Formula & Symmetry & System & Theory & Remark & Result \\
\hline
Mg$_{2}$CdZnO$_{4}$ & No. 121 & biaxial ε$_{∥}$ = +1.6%, (001) plane & r²SCAN & - & minimum optical phonon frequency ω$_{min}$ at the Γ point (imaginary modes negative) 127.9 1/cm; ⟨ε$_{∞}$⟩ 3.704; static refractive index n(0) averaged over directions 1.925 \\
In2Ga2TiN5 & R3m & - & GGA-PBEsol & - & ΔE$_{f}$ -0.41 eV atom⁻¹ \\
orthorhombic SrSnPbTe₃ & Imm2, No. 44 & - & LDA & doubtful & ⟨ε$_{∞}$⟩ 17.96; static refractive index n(0) averaged over directions 4.237 \\
Al$_{2}$InP$_{3}$ & No. 182 & (10$\bar{1}$0) biaxial strain, ε$_{∥}$ = -3.6%, ε$_{⊥}$ = 0 & PET-OMAD-S (machine-learned potential) & - & minimum optical phonon frequency ω$_{min}$ at the Γ point (imaginary modes negative) 75.61 1/cm \\
Ti3Mo2Cu & P4/mmm & - & PET-OMat-S (machine-learned potential) & - & minimum optical phonon frequency ω$_{min}$ at the Γ point (imaginary modes negative) 49.68 1/cm \\
NaBiOTe & No. 129 & - & MACE-MPA-0 (machine-learned potential) & - & minimum optical phonon frequency ω$_{min}$ at the Γ point (imaginary modes negative) -33.84 1/cm \\
Cd$_{4}$MgSe$_{2}$Te$_{3}$ & No. 44 & - & PET-OMat-S (machine-learned potential) & - & bulk modulus B$_{0}$ 38 GPa \\
Sr$_{2}$AuAs & No. 166 & - & r²SCAN & - & ΔE$_{f}$ -1.08 eV atom⁻¹ \\
AgInSiSe4 & I-4 & - & DD-r²SCANH & - & calculated direct gap E$_{g}$,dir 2.606 eV \\
WMoSiGe$_{3}$ & No. 8 & uniaxially strained by -0.5% along [100] & SCAN & - & near-Fermi-level density of states (DOS, window half-width ≈ 0.2 eV) 0.124 states/eV per atom \\
ZrVSn & I4/mmm & - & SevenNet-0 (machine-learned potential) & doubtful: it relaxed to a cell whose proportions differ from the given one's by over 8% & Γ-point frequency of the computational cell's topmost phonon branch 241.4 1/cm \\
YZr$_{4}$O$_{9}$ & No. 1 & at 2.5 GPa & r²SCAN & - & cell length a 5.176 Å; b-axis lattice constant 6.020 Å; c lattice constant 6.293 Å; theoretical density 5.870 g/cm³; mean nearest-neighbor separation 2.102 Å; shortest O nearest-neighbour distance 2.032 Å \\
TiNb$_{2}$Si$_{2}$C$_{5}$ & No. 156 & - & GGA-PBEsol & - & minimum optical phonon frequency ω$_{min}$ at the Γ point (imaginary modes negative) 44.68 1/cm \\
TiIrGe & No. 187 & uniaxially strained by -1.5% along [0001] & v2-sregTM & - & near-Fermi-level density of states (DOS, window half-width ≈ 0.2 eV) 0.635 states/eV per atom; Fermi velocity averaged over the Fermi surface 4.458 10⁵ m/s \\
Sc$_{2}$S$_{3}$ (scandium(III) sulfide) & No. 148 & at 2 GPa & GGA-PBEsol & - & V/N 20.4 A^3/atom \\
ZrRh2Cu & P4/mmm & - & HSE12s & - & near-Fermi-level density of states (DOS, window half-width ≈ 0.2 eV) 0.394 states/eV per atom; Fermi velocity averaged over the Fermi surface 5.762 10⁵ m/s \\